Simulation summary

Compound, Symmetry, System, Functional, Remark, Result
IrGe, "Pnma, no. 62", (011) surface, DFT (r2SCAN), "on (011), nearest to Ge and Ir", "E_a(H2O(g) dissociative adsorption, r2SCAN) 0.10 eV; dissociation barrier of adsorbed H2O (r2SCAN) 0.50 eV; E_TS for H2O dissociation in r2SCAN 0.1 eV; r2SCAN dissociative adsorption energy of H2O (adjacent fragments) -0.90 eV"
Th3As5S, Pmmn, (001) surface, DFT (r2SCAN), "on (001), with the saddle 0.15 eV below the gas", "E_a(H2O(g) dissociative adsorption, r2SCAN) 0.00 eV"
Ga9Ni6Co2LiAs2, "P2/m, no. 10", (010) surface, DFT (r2SCAN), "on the LiCo2As2 side of (010), O next to Co and Li, H to As", "E_a(H2O(g) dissociative adsorption, r2SCAN) 0.02 eV; dissociation barrier of adsorbed H2O (r2SCAN) 0.72 eV; E_TS for H2O dissociation in r2SCAN 0.02 eV; r2SCAN dissociative adsorption energy of H2O (adjacent fragments) -0.09 eV"
SnAuPt4CoCa, "P4/mmm, no. 123", (112) surface, DFT (r2SCAN), "on (112), with the saddle 0.14 eV below the gas", "E_a(H2O(g) dissociative adsorption, r2SCAN) 0.00 eV"
Ti3Ir2Au2, I4/mmm, (001) surface, DFT (r2SCAN), "on (001), next to Au", "E_a(H2O(g) dissociative adsorption, r2SCAN) 1.41 eV; dissociation barrier of adsorbed H2O (r2SCAN) 1.64 eV; E_TS for H2O dissociation in r2SCAN 1.41 eV; r2SCAN dissociative adsorption energy of H2O (adjacent fragments) 1.05 eV"
Nb2TaC3, "I4/mmm, no. 139", (001) surface, DFT (r2SCAN), "on the TaC side of (001), with the saddle 0.07 eV below the gas", "E_a(H2O(g) dissociative adsorption, r2SCAN) 0.00 eV"
Pt9Ni3Co2, "P2/m, no. 10", (001) surface, DFT (r2SCAN), "on (001), next to Pt", "E_a(H2O(g) dissociative adsorption, r2SCAN) 0.95 eV; dissociation barrier of adsorbed H2O (r2SCAN) 1.18 eV; E_TS for H2O dissociation in r2SCAN 0.95 eV; r2SCAN dissociative adsorption energy of H2O (adjacent fragments) 0.91 eV"
NiZr2Si4SbTe, "Cmmm, no. 65", (010) surface, DFT (r2SCAN), "on (010), O next to Zr, H to Sb", "E_a(H2O(g) dissociative adsorption, r2SCAN) 1.18 eV; dissociation barrier of adsorbed H2O (r2SCAN) 1.34 eV; E_TS for H2O dissociation in r2SCAN 1.18 eV; r2SCAN dissociative adsorption energy of H2O (adjacent fragments) 0.79 eV"